Relaxed structures from a DFT study of atomic Al adsorbed on Rh(211) precovered with 5.6 Al per nm²

They can include metastable forms and reference structures, such as a clean host or a free molecule. Learned potentials proposed many of the starting structures, and made any amorphous part.

A slab (Al7Rh72), relaxed in rev-vdW-DF2 with the first 36 atoms held:
79
Lattice="10.4379 0 0 -2.0876 10.227 0 0 0 22.5" pbc="T T F"
Rh 9.394 0.852 6
Rh 7.307 2.557 6
Rh 5.219 4.261 6
Rh 3.131 5.966 6
Rh 1.044 7.67 6
Rh -1.044 9.375 6
Rh 3.479 0 6.778
Rh 1.392 1.704 6.778
Rh -0.696 3.409 6.778
Rh 7.654 5.114 6.778
Rh 5.567 6.818 6.778
Rh 3.479 8.523 6.778
Rh 5.915 0.852 7.556
Rh 3.827 2.557 7.556
Rh 1.74 4.261 7.556
Rh -0.348 5.966 7.556
Rh 8.002 7.67 7.556
Rh 5.915 9.375 7.556
Rh 0 0 8.334
Rh 8.35 1.704 8.334
Rh 6.263 3.409 8.334
Rh 4.175 5.114 8.334
Rh 2.088 6.818 8.334
Rh 0 8.523 8.334
Rh 2.436 0.852 9.112
Rh 0.348 2.557 9.112
Rh 8.698 4.261 9.112
Rh 6.611 5.966 9.112
Rh 4.523 7.67 9.112
Rh 2.436 9.375 9.112
Rh 6.959 0 9.89
Rh 4.871 1.704 9.89
Rh 2.783 3.409 9.89
Rh 0.696 5.114 9.89
Rh -1.392 6.818 9.89
Rh 6.959 8.523 9.89
Rh 9.386 0.844 10.6
Rh 7.3 2.547 10.6
Rh 5.21 4.252 10.599
Rh 3.126 5.96 10.597
Rh 1.039 7.664 10.597
Rh -1.051 9.364 10.599
Rh 9.735 3.4 11.447
Rh 5.563 6.788 11.43
Rh 1.363 10.217 11.43
Rh 1.375 1.688 11.451
Rh 7.642 5.094 11.451
Rh 3.465 8.505 11.456
Rh 5.908 0.841 12.215
Rh 3.826 2.547 12.205
Rh 1.738 4.258 12.198
Rh -0.351 5.964 12.198
Rh 7.994 7.667 12.205
Rh 5.905 9.366 12.215
Rh 10.436 -0.001 12.939
Rh 8.359 1.715 12.93
Rh 6.262 3.407 12.939
Rh 2.081 6.81 12.947
Rh 4.176 5.117 12.95
Rh 0.003 8.524 12.95
Rh 2.414 0.837 13.835
Rh 0.327 2.534 13.847
Rh 8.68 4.236 13.847
Rh 6.6 5.942 13.835
Rh 4.521 7.621 13.835
Rh 2.387 9.363 13.835
Rh 4.871 1.73 14.529
Rh 2.782 3.417 14.512
Rh 0.691 5.108 14.498
Rh -1.383 6.818 14.512
Rh 6.984 8.528 14.53
Rh 6.98 0.025 14.569
Al 9.341 0.78 15.082
Al 7.246 2.49 15.082
Al 5.157 4.184 15.082
Al 3.049 5.87 15.121
Al 0.967 7.57 15.121
Al -1.107 9.298 15.082
Al 3.557 8.618 15.863

A slab (Al7Rh72), relaxed in rev-vdW-DF2 with the first 36 atoms held:
79
Lattice="10.4379 0 0 -2.0876 10.227 0 0 0 22.5" pbc="T T F"
Rh 9.394 0.852 6
Rh 7.307 2.557 6
Rh 5.219 4.261 6
Rh 3.131 5.966 6
Rh 1.044 7.67 6
Rh -1.044 9.375 6
Rh 3.479 0 6.778
Rh 1.392 1.704 6.778
Rh -0.696 3.409 6.778
Rh 7.654 5.114 6.778
Rh 5.567 6.818 6.778
Rh 3.479 8.523 6.778
Rh 5.915 0.852 7.556
Rh 3.827 2.557 7.556
Rh 1.74 4.261 7.556
Rh -0.348 5.966 7.556
Rh 8.002 7.67 7.556
Rh 5.915 9.375 7.556
Rh 0 0 8.334
Rh 8.35 1.704 8.334
Rh 6.263 3.409 8.334
Rh 4.175 5.114 8.334
Rh 2.088 6.818 8.334
Rh 0 8.523 8.334
Rh 2.436 0.852 9.112
Rh 0.348 2.557 9.112
Rh 8.698 4.261 9.112
Rh 6.611 5.966 9.112
Rh 4.523 7.67 9.112
Rh 2.436 9.375 9.112
Rh 6.959 0 9.89
Rh 4.871 1.704 9.89
Rh 2.783 3.409 9.89
Rh 0.696 5.114 9.89
Rh -1.392 6.818 9.89
Rh 6.959 8.523 9.89
Rh 9.39 0.849 10.595
Rh 7.298 2.55 10.594
Rh 5.211 4.253 10.598
Rh 3.124 5.959 10.6
Rh 1.036 7.662 10.598
Rh -1.051 9.367 10.594
Rh 1.39 1.683 11.447
Rh 9.719 3.404 11.448
Rh 5.557 6.805 11.449
Rh 3.468 8.512 11.449
Rh 7.635 5.095 11.454
Rh 1.376 10.205 11.454
Rh 5.908 0.848 12.199
Rh 3.811 2.551 12.213
Rh 1.734 4.256 12.216
Rh -0.352 5.949 12.213
Rh 7.999 7.664 12.198
Rh 5.909 9.369 12.197
Rh 8.338 1.703 12.944
Rh 6.256 3.409 12.941
Rh 4.177 5.122 12.932
Rh 2.093 6.824 12.933
Rh -0.003 8.519 12.941
Rh 8.348 10.217 12.943
Rh 0.295 2.493 13.774
Rh 6.591 5.953 13.843
Rh 2.425 9.354 13.844
Rh 2.424 0.818 13.851
Rh 8.665 4.245 13.851
Rh 4.502 7.646 13.852
Rh 6.966 0.001 14.51
Rh 4.886 1.698 14.51
Rh 9.036 6.833 14.511
Rh 6.958 8.531 14.51
Rh 2.847 3.413 14.582
Rh 0.686 5.176 14.577
Al 9.327 0.775 15.105
Al 7.233 2.472 15.091
Al 5.186 4.201 15.09
Al 3.066 5.889 15.067
Al 0.987 7.627 15.09
Al -1.115 9.29 15.091
Al 0.835 3.156 15.991
